Calculated properties

Formula & Space group & Method & Result \\
\hline
BiP$_{2}$Pd$_{8}$ & No. 12 & r2SCAN & Im ε$_{inter}$ at ħω = 3 eV 10; Im ε$_{inter}$ at ħω = 5 eV 6.7 \\
BaUHfS6 & P-31c & r2SCAN+rVV10 & average Bader volume per Ba atom 28.1 Å3; average Bader volume per U atom 17.4 Å3; average Bader volume per Hf atom 12.3 Å3; average Bader volume per S atom 32.1 Å3 \\
BrCl$_{6}$Ru & No. 15 & r2SCAN+rVV10 & Néel point 32 K; magnetic ordering temperature in the mean-field approximation 47 K; Curie–Weiss temperature -46 K; magnon band width 8.1 meV; maximum magnon velocity v$_{max}$ 5.9 km/s; smallest spin wave velocity 2.4 km/s \\
Co(HSeO$_{3}$)$_{2}$·2H$_{2}$O & No. 14 & r2SCAN+U+rVV10 & mean combined spin moment of each Co atom and the polarization it induces 3 μB \\